Calculated properties

a mean-field microkinetic model on RPBE//rev-vdW-DF2 (worse than guessing on published processes) run on thermal ALD of CuAl on Al/Cu-terminated η2-CuAl(001) (axes b < c < a) from Cu(acac)2, then AlCl3, then H2, doses: 10 Pa for 2 s then 100 Pa for 10 s then 100 Pa for 10 s, with 5 s purges, acac: acetylacetonate (remark: this model missed its lab check; growth from the precursor alone may be false; the precursor already loosens a ligand as it lands; the model has no sink for the precursor's carbon, so any that stays limits growth; saturation is unsure, as dense layers rebuild the surface; no growth of CuAl; that may be false, as this functional puts deposition too far uphill) finished: net Al growth per cycle (400 °C) = -0.061 atoms/nm², net Cu growth per cycle (400 °C) = -0.061 atoms/nm²
a mean-field microkinetic model on optB88-vdW//rev-vdW-DF2 (worse than guessing on published processes) run on thermal ALD of CoAl on Al/Co-terminated CoAl(110) from Co(tmeda)Cl2, then Al(CH3)3, doses: 10 Pa for 2 s then 100 Pa for 10 s, with 5 s purges, tmeda: tetramethylethylenediamine (remark: this model missed its lab check; the model has no sink for the precursor's carbon, so any that stays limits growth; no growth of CoAl, with solid C favoured; that may be false, as this functional puts deposition too far uphill; the co-reactant alone keeps depositing its own metal) finished: net Al growth per cycle (300 °C) = 0.37 atoms/nm², net Co growth per cycle (300 °C) = 0.00 atoms/nm²